Computed values

crystal, space group, system, functional, remark, result
rock-salt titanium carbide, -, Pt on the Ti site, RPBE, not checked against measurements, relaxation volume 1.2 Å³; slope of the formation energy with tensile biaxial strain in the (001) plane -27 meV/%; slope of the formation energy with tensile strain under uniaxial stress along [100] -11 meV/%
cubic indium arsenide, F-43m, Se on the As site, r²SCAN+rVV10, -, Bader charge of the Se atom (defect charge +1) -0.86 e
bare Ru(0001), -, "Cl atom (in Cl3OW; bonded to W, and to Ru of the surface) of reacted WOCl4 (split into Cl3OW (on Ru) and Cl (on Ru)), coverage 0.99 per nm²", r²SCAN+rVV10, other products may be lower, bond length Cl-W 2.36 Å; bond length Cl-Ru (to the surface) 2.42 Å; height above the adsorbate-free surface's top heavy atom 2.5 Å
"H-covered Ni(100) at a coverage of 4.2 H atoms/nm², starting from the clean surface", -, 0.96 nm² supercell, r²SCAN+rVV10, "a rebuilt layer, which a real surface needn't reach; this method missed its lab check on level shifts", work function 4.89 eV; change in work function from the unmodified surface -0.17 eV